DFT results

Crystal, Symmetry, Case, Theory, Remark, Adsorption energy of F by r2SCAN [eV]
NiAs-type nickel(II) telluride, P63/mmc, "(10-11) face, slab: large", r2SCAN, -, 0.32
CsCl-type ruthenium aluminide, -, "(210) face, slab: large", r2SCAN, -, -1.66
Ti7C5As4, R-3m, "(0001) face, slab: large", r2SCAN, -, 0.60
Co5Sn11Ru3Te13, P-1, "(001) face, slab: large", r2SCAN, -, -0.85
tricobalt boride, Pnma, "(110) face, slab: large", r2SCAN, -, -1.10
Zr4CoP, P4/mcc, -, r2SCAN, -, -2.98
W2Pt2C, P63/mmc, "(0001) face, slab: large", r2SCAN, -, -0.05
CoPt2Sn3Te3, Pca21, "(001) face, slab: large", r2SCAN, -, -0.42
Au2Ti6N5, R-3m, (0001) face, r2SCAN, -, 0.08
Ni3Pt8Cu, P-3m1, "(0001) surface, slab: large", r2SCAN, -, 0.86
GaAl12, P-1, -, r2SCAN, -, -1.51
TaSiSb, P4/nmm, "(001) face, slab: large", r2SCAN, -, -0.22
molybdenum dinitride, P63/mmc, "(0001) face, slab: large", r2SCAN, -, 1.18
Fe5Al8, I4/m, "(231) face, slab: large", r2SCAN, -, -1.45
NaRhRuO4, Pnma, (100) face, r2SCAN, -, -0.43
tetragonal molybdenum monoboride, -, "(112) face, slab: large", r2SCAN, -, -0.72
Ni2Co3Te8, P-3m1, "(0001) surface, slab: large", r2SCAN, -, -0.22
Zr12PtC8Bi8, R-3m, (0001) face, r2SCAN, -, -0.09
dicobalt boride, I4/mcm, "(100) face, slab: large", r2SCAN, -, -1.49
Ti12Pt2Au4C9, C2/m, "(001) face, slab: large", r2SCAN, -, 0.14
Ni3Te, Cmcm, "(010) face, slab: large", r2SCAN, -, -0.12
FeB, Cmcm, (111) surface, r2SCAN, -, -0.80
Mo3B2, P4/mbm, -, r2SCAN, −1.97 eV on another face, -1.52
Zr25Te48, P-31m, (0001) face, r2SCAN, -, 0.04
TmMnFe5Sn6, Cmm2, "(001) face, slab: large", r2SCAN, -, -1.05
ZrTe, P-6m2, "(11-20) surface, slab: large", r2SCAN, -, -2.43
Co2Ir3, P63/mmc, "(0001) face, slab: large", r2SCAN, -, 0.54
Mg4Sc5Hf3N12, C2/m, "(40-1) face, slab: large", r2SCAN, -, -0.82
Zr3Te4, P63/m, "(10-10) face, slab: large", r2SCAN, -, -3.45
Zr12Au4C9Bi6, P31m, (0001) surface, r2SCAN, -, 0.10
ZnAl12, P63/m, "(0001) face, slab: large", r2SCAN, -, -1.41
Ti4Ir2C3, P-3m1, "(0001) face, slab: large", r2SCAN, -, 0.40